r2SCAN+rVV10 run on methyl-functionalized amorphous SiO₂ (model of SiOCH) with 2.8 Si-CH₃/nm² and 1.4 OH/nm², bis(ethylcyclopentadienyl)ruthenium adsorbed on a full inhibitor layer of (dimethylamino)dimethyl(3,3,3-trifluoropropyl)silane (bound by SiMe2(C2H4CF3)(NMe2) + H* → SiC5H10F3* + C2H7N; 0.7 per nm²), in-plane cell area 1.45 nm² (remark: not checked against measurements; one patch of a glass that a learned potential made; the slab may have a lower form) finished: E_ads of the molecule (negative = bound) = -0.71 eV
B2GP-PLYP-D3(BJ)//ωB97X-D3(BJ) run on electron-impact ion-pair formation from gas-phase Si(CF₃)Cl yielding SiCl⁺ and CF₃⁻ (remark: not checked against measurements) finished: thermodynamic threshold energy at 0 K = 8.46 eV
HSE06 (partly with r2SCAN force constants) + T-matrix run on 4H-SiC in P63mc, Se on C's site, 4H polytype, hexagonal (h) C site, neutral (remark: not checked against measurements; from a small supercell, whose images affect the defect strongly) finished: frequency of resonant phonon scattering = 5.3 THz
CCSD(T)//ωB97X-D3(BJ) run on ion-pair production in the gas phase (e + BrF₂ → BrF⁺ + F⁻ + e) (remark: not checked against measurements) finished: thermodynamic threshold energy at 0 K = 9.47 eV
PBE0-D3(BJ) on r2SCAN+rVV10 geometries run on amorphous Si₃N₄ network, reaction Si-N + H2 → Si-H + H-N of one molecule with one Si-N bond, attack on Si bonded to 4 N, cleaving one typical 1.75 Å bond to N that links 3 Si, at 113° and 123° to that bond (remark: not checked against measurements; a learned potential made the glass) finished: energy of the unreacted molecule adjacent to the bond vs. the isolated molecule and guest-free glass = 0.79 eV
DD-r2SCAN run on monoclinic IGZO in P2/m, W-on-In substitution, ordered cations, ground-state configuration in each charge state (remark: not checked against measurements) finished: trace of the relaxation volume tensor for q = +2, E_F at the VBM = 2.4 Å³, relaxation volume ΔV_rel of the +2 charge state, Fermi energy at the conduction band edge = 9.7 Å³
optB88-vdW//r2SCAN+rVV10 run on clean (111) surface of copper, reaction Hf(NMe2)4 → Hf(NMe2)3* + NMe2* (Hf(NMe2)4 = tetrakis(dimethylamido)hafnium) at a full inhibitor layer of 3-hexyne (bound by hexyne → C6H9* + ½ H2; 2.7 per nm²), in-plane cell area 1.48 nm² (remark: not checked against measurements; an unconfirmed saddle) finished: E_TS relative to the separated reactants = 1.25 eV, surface reaction barrier starting from the adsorbed state = 2.09 eV
CCSD(T)//ωB97X-D3(BJ) run on gas-phase dissociative electron attachment e⁻ + NMe2Pr → nPr + NMe2⁻, parent molecule: N,N-dimethylpropylamine (remark: not checked against measurements) finished: thermodynamic threshold energy at 0 K = 2.82 eV
HSE run on cubic carbon in Fd-3m, native C interstitial, charge +1, spin 1/2, about D2 symmetry, nucleus: C with 4 C at 1.50 to 1.55 Å, 3.53 Å from the atom with the most spin, mean of 4 alike finished: principal ¹³C hyperfine coupling constant of smallest magnitude = 8.31 MHz, middle principal component of the carbon-13 HFC tensor (ordered by magnitude) = 8.48 MHz, principal ¹³C hyperfine coupling constant of largest magnitude = 12.0 MHz, part of the ¹³C hyperfine constant a_iso due to core-electron spin polarization = -0.71 MHz
ωB97M(2)//PBE0-D3(BJ) run on gas-phase reaction [Sn(OEt)4]2 → 2 Sn(OEt)4 (remark: not checked against measurements) finished: enthalpy of dissociation at 298 K = 152.1 kJ mol⁻¹
TASK run on hexagonal CaPt₅ in P6/mmm (remark: not checked against measurements) finished: (ρ₀λ)_a, constant mean free path = 14.8 ×10⁻¹⁶ Ω m², (ρ₀λ)_c, constant mean free path = 8.56 ×10⁻¹⁶ Ω m², direction-averaged ρ₀λ product (constant mean free path approximation) = 11.9 ×10⁻¹⁶ Ω m²
transition-state theory on r2SCAN+rVV10 run on clean (0001) surface of ruthenium, reaction [C4H9N]H* + Ru(EtCp)2 → [C4H9N]Ru(EtCp)* + EtCpH (Ru(EtCp)2 = bis(ethylcyclopentadienyl)ruthenium) at a full inhibitor layer of butylamine (bound by BuNH2 → C4H10N* + ½ H2; 2.5 per nm²), lateral cell area 1.57 nm², under 10 Pa of gas (remark: not checked against measurements; an unconfirmed saddle; with estimated vibrations) finished: log10 of the attempt frequency for reaction from the adsorbed state in s⁻¹ at 250 °C = 12.8, log10 of the forward rate constant from the adsorbed state (s⁻¹) at 250 °C = -12.4
rev-vdW-DF2 run on surface reaction NH₃* + O* → NH₂* + OH* on the Al-terminated (001) surface of θ-CuAl₂ (remark: not checked against measurements) finished: energy change of the surface reaction, each species adsorbed on its own = 0.28 eV
r2SCAN+rVV10 run on amorphous GeO₂ network, reaction Ge-O + H2 → Ge-H + H-O of one molecule with one Ge-O bond, one typical bond, r = 1.76 Å, θ(Ge–O–Ge) = 126°, nearest neighbors of attacked Ge: 4 O, of leaving O: 2 Ge (remark: this method missed its lab check on reaction energies; a learned potential made the glass; reducing the cations instead may be far more favourable) finished: reaction Gibbs energy at 25 °C and 1 bar partial pressure of each gas = 1.02 eV, reaction Gibbs energy at 400 °C and 1 bar partial pressure of each gas = 1.47 eV, reaction Gibbs energy at 900 °C and 1 bar partial pressure of each gas = 2.08 eV
r2SCAN+rVV10 run on (111)-oriented silicon with hydrogen surface termination outside the reaction site, band of the Si-H stretch of SiH bonded to three Si (one mode per cell) at the reacting site after the step PH3(g) → PH2* + H* (at two neighbouring top atoms (bare Si and bare Si)), 1.2 nm² per periodic cell (remark: the product may have lower forms) finished: mean bond length ⟨r⟩ of the stretching bonds = 1.495 Å, longitudinal Cartesian force constant between the bonded atoms = 15.9 eV/Å²
HISS run on oxygen vacancy with incorporated nitrogen near the interface between amorphous SiO₂ and the amorphous InGaZnO₄ beneath it, z = 1.6 Å into amorphous SiO₂, with z = 0 at interface 1 (remark: one site in one model; a nearby site is lower; a lower state of another sort isn't counted; not checked against measurements) finished: N binding energy at fixed charge state q = +1 (free-atom reference, positive = bound) = 5.15 eV
HISS run on oxygen vacancy with incorporated chlorine near the interface between amorphous HfO₂ and the amorphous In₂O₃ beneath it, z = 0.0 Å into amorphous HfO₂, with z = 0 at interface 1 (remark: one site in one model; a lower structure may be missing; not checked against measurements) finished: chlorine binding energy (positive when bound, relative to the free atom) for E_F at the top of the valence band of amorphous In₂O₃ = -0.44 eV, detachment energy of chlorine as a free atom when the Fermi level lies at midgap of amorphous In₂O₃ = 1.04 eV, dissociation energy for release of a free Cl atom, E_F = E_CBM of a-In₂O₃ = 2.52 eV
r²SCAN run on tetragonal Zr₂Ir in I4/mcm, after r2SCAN structural relaxation (remark: the lattice has imaginary phonons at 295 K in one or more functionals) finished: mean Fermi velocity v_F = 3.35 ×10⁵ m/s
ωB97X-D3(BJ) run on gaseous MoH(N(SiH3)2)Cp2 finished: molecular dipole moment = 5.02 D
HSE06+rVV10 on r2SCAN+rVV10 geometries run on single Ti atom on freestanding pristine monolayer 1T-ZrS₂ (remark: not checked against measurements; assumes that the spin changes freely) finished: ΔE‡ for passage through the sheet, relative to the landing site = 2.87 eV
PBE0-D3(BJ) run on the gas-phase reaction Pt(iPr-amd)2 + H2O → Pt(OH)(iPr-amd) + HiPr-amd, iPr-amd: N,N'-diisopropylacetamidinato finished: magnitude of the imaginary vibrational frequency at the first-order saddle point = 169 cm^-1, r‡(O···H), breaking = 0.994 Å, r‡(Pt···N), breaking = 2.571 Å, N···H separation in the TS structure for the nascent bond = 1.724 Å, Pt···O separation in the TS structure for the nascent bond = 2.629 Å
PBEsol on r2SCAN+rVV10 geometries run on unsupported 8-cation-layer HfO₂ (100) slab cleaved from the tetragonal P42/nmc phase, Miller indices referred to a 3.6 × 3.6 × 5.2 Å cell, NH substituted for O, 3 per 37 Å² surface cell on each side (remark: not checked against measurements; it may have no barrier to the lower form; rough, as the bare film leaves this phase; only metastable) finished: ΔE per O → NH substitution vs. the bare slab (NH₃ in, H₂O out, negative if favorable) = 1.048 eV
r2SCAN+SOC run on Ca2Pd3Sb4 in I4/mmm, r2SCAN structure finished: mean Fermi velocity v_F = 5.78 ×10⁵ m/s
ωB97M-V//ωB97X-D3(BJ) run on gaseous Ru(OAc)3, name: tris(acetato)ruthenium finished: contribution of ruthenium 4d atomic orbitals to the molecular orbital holding the excess electron in the relaxed anion = 90 %, contribution of oxygen 2p atomic orbitals to the molecular orbital holding the excess electron in the relaxed anion = 7 %, excess-electron orbital RMS radius (optimised anion) = 1.2 Å